Task: estimate the r2SCAN result for Zn(Ga)–Sn(Ga) in IGZO [#10] (with its cations ordered, in its lowest form at each charge) (remark: not checked against measurements).
Answer: lowest principal elastic dipole moment at charge 0 (positive sign: defect expands the lattice) 9.6 eV, intermediate principal elastic dipole component, charge 0 (sign convention: positive = expansive) 11.4 eV and highest principal component of the elastic dipole tensor, P_max (charge state 0, positive for expansion of the host) 11.5 eV

Q: What does B3LYP-D4/C-PCM give for the aqueous cleavage of the Si-O bond of SiH2(OSiH3)-OSiH3 (a cluster model of hydrogen silsesquioxane) by OH⁻ (3 further explicit waters, etchant at 1 mol/L, associative path) (remark: this method missed its lab check)?
A: The Gibbs energy change at 25 °C on going from the structure at the foot of the ωB97M-V barrier to the one at its top is 47.7 kJ/mol.

Q: What does r²SCAN ΔSCF give for an O atom (of a hydroxyl; neighbours Zn at 2.14 Å (which has 5 O), In at 2.15 Å (6 O), In at 2.57 Å (6 O); H at 0.979 Å; 0.98 Å from the defect) at interstitial H (charge +1; as a hydroxyl; nearest metals Zn at 2.4 Å, In at 2.5 Å, In at 2.7 Å, Ga at 3.0 Å and In at 3.0 Å) in amorphous oxide with a metal composition of In:Ga:Zn = 3:1:2 (remark: a learned potential made the glass; without the cell's charged background, about 0.2 eV higher per unit of positive charge)?
A: The core-electron binding energy shift ΔCEBE of O 1s from the O mean in the defect-free film is 0.89 eV.

Q: What does r²SCAN+rVV10 give for the removal of one surface atom as SiCl4(g) on Si(100)-(2×1), with one H on each dimer atom, after replacing 6.8 H per nm² by Cl (1.18 nm² cell) (remark: not checked against measurements; an upper bound)?
A: The removal energy at the easiest site found, with any ligands taken from the surface is 5.92 eV.

Q: What does r²SCAN-D4//ωB97X-D3(BJ) give for the gas-phase reaction CH3C(O)OH + Si(O)(OSiH3)3 → CH2C(O)OH + Si(OH)(OSiH3)3 (second reactant: a molecular model of a non-bridging oxygen, which is an Si-O radical; surface modeled: silica) (remark: not checked against measurements)?
A: The H(products) − H(reactants) at 298 K is -100.1 kJ/mol.

Q: What does ωB97M-V without VV10//ωB97X-D3(BJ) give for gaseous SbCl2(OMe) (name: dichloro(methoxo)antimony) (remark: not checked against measurements)?
A: The isotropic static electronic polarizability is 12.5 Å^3.

Task: estimate the LDA result for antipolar Pbca-Hf0.5Zr0.5O2 with 3.12% of the host cations replaced by cobalt and 1.56% of the oxygen sites left vacant to compensate (stress-free, one quasi-random Zr16Hf15CoO63 cell) (remark: not checked against measurements).
Answer: E − E_Pca2_1 -12.9 meV per formula unit

Q: What does transition-state theory on rev-vdW-DF2//r²SCAN+rVV10 give for the reaction O-H* + Ru(tmm)(CO)3 → O-Ru(CO)3(tmm·H)* (Ru(tmm)(CO)3 = tricarbonyl(trimethylenemethane)ruthenium) at a full inhibitor layer of bis(dimethylamino)dimethylsilane (bound by SiMe2(NMe2)2 + H* → SiC4H12N* + C2H7N; 2.0 per nm²) on amorphous TiO2 surface with an OH density of 4.1 nm⁻² (1.46 nm² cell, gas at 10 Pa) (remark: not checked against measurements; an unconfirmed saddle; one patch of a glass that a learned potential made; the product can fall back, so it assumes a further step that takes 1 s; with estimated vibrations)?
A: The lg(r_net / s⁻¹) per site, competing pathways excluded, T = 150 °C is -14.9, the lg(r_net / s⁻¹) per site, competing pathways excluded, T = 250 °C is -14.7 and the lg(r_net / s⁻¹) per site, competing pathways excluded, T = 350 °C is -14.6.

Task: estimate the r2SCAN result for glide on (110) with slip vector 1/2[1-11] in iron monoaluminide [#221] (remark: not checked against measurements).
Answer: γus (normal relaxation only) 806 mJ/m², position of the unstable stacking fault as a fraction of the slip vector (normal relaxation only) 0.5, ideal shear strength (atoms relaxed only normal to the slip plane) 10.90 GPa and γ-surface energy at the full slip vector, atoms relaxed only perpendicular to the slip plane 107 mJ/m²

Task: estimate the r²SCAN + harmonic transition-state theory result for a Si dangling bond (two O neighbors and one Si neighbor) near the interface between SiO2 and Si0.75Ge0.25(110) pseudomorphically strained to Si (1.4 Å into the amorphous SiO2 from interface 1, total charge 0, reaction: Si-H → bare Si + H in a nearby bond) (remark: one path at one site in one model; the bonds that change differ from those named; a lower spin state wasn't relaxed; only H's modes are counted, with one too many at the saddle; no tunnelling; the same calculation in HSE06 missed its lab check).
Answer: deuterium kinetic isotope effect (kH/kD) on the forward rate constant at 125 °C 1.6, deuterium kinetic isotope effect (kH/kD) on the forward rate constant at 400 °C 1.2, kH/kD for the reverse reaction at 125 °C 1.4 and kH/kD for the reverse reaction at 400 °C 1.2

Q: What does r²SCAN ΔSCF on r²SCAN+rVV10 geometries give for an O atom (in ClMoO2; bonded to Mo, and to Hf of the surface; one of 2 alike) of the adsorbed product of the step O-H* + MoO2Cl2 → O-MoO2Cl* + HCl on surface-hydroxylated m-HfO2(-111) (2.3 OH_t and 2.3 OH_br per nm²) (coverage 0.76 per nm²) (remark: its lab check passed, but had no case like this; the product may have lower forms)?
A: The O 1s core-level binding energy (CLBE, from the surface's pre-adsorption vacuum level, aligned to one measured peak) is 535.97 eV, the ΔBE(O 1s) vs. the substrate peak is 0.77 eV, the initial-state contribution to the O 1s core-level shift relative to the substrate peak is 1.01 eV and the relaxation contribution to the O 1s chemical shift with respect to the substrate peak is -0.24 eV.

Task: estimate the B2GP-PLYP-D3(BJ)//ωB97X-D3(BJ) result for the gas-phase dissociative electron attachment e⁻ + SiH3(NHMe) → SiH3 + NHMe⁻ (remark: not checked against measurements).
Answer: Eth (thermochemical, 0 K) 3.68 eV

Task: estimate the BEEF-vdW on rev-vdW-DF2 geometries result for an ordered monolayer of the phosphonic acid C6H2F5O3P (R-PO(OH)2 → RPO3H* + H*, R = pentafluorophenyl, H* on a surface anion) on bare Cu2O(111) (3.23 molecules per nm², 2 per cell) (remark: this kind of calculation missed its lab check; such changes were mostly too negative; a non-stoichiometric surface may be more stable; includes a rearrangement of the surface).
Answer: WF shift vs. uncoated substrate (flat-band vacuum-level step) 0.73 eV

Q: What does a mean-field microkinetic model on optB88-vdW//rev-vdW-DF2 (worse than guessing on published processes) give for IrAl-on-IrAl(110) thermal ALD (Al/Ir-terminated starting surface, IrH(PF3)4 pulse, then Al(CH3)3 pulse, then H2 pulse) (doses: 10 Pa for 2 s then 100 Pa for 10 s then 100 Pa for 10 s, with 5 s purges) (remark: this model missed its lab check; growth from the precursor alone may be false; the cycles deposit an excess of the co-reactant's metal, with solid Al4C3 favoured; not yet steady)?
A: The net per-cycle Al growth at 300 °C is 1.3 atoms/nm² and the net per-cycle Ir growth at 300 °C is 0.00 atoms/nm².

Task: estimate the ωB97X-D3(BJ) result for gaseous Ru(CO)2(PH3)⁺ (doublet, cation of: dicarbonyl(phosphine)ruthenium).
Answer: net atomic charge of ruthenium in the Hirshfeld scheme 0.46 e, lowest carbonyl ligand Hirshfeld charge q(CO) 0.06 e, maximum Hirshfeld partial charge among the CO ligands 0.12 e, total Hirshfeld charge q of the PH3 moiety 0.37 e, Hirshfeld spin population on the Ru atom 0.98 and Hirshfeld α − β electron population per carbonyl ligand 0.01

Q: What does r2SCAN give for Pd(i) in Pd-Al compound PdAl [#198]?
A: The relaxation volume V_rel calculated with a supercell of 216 lattice sites is 25.0 Å^3, the shortest defect–Al distance is 2.25 Å and the Bader charge of the Pd defect atom is -1.66 e.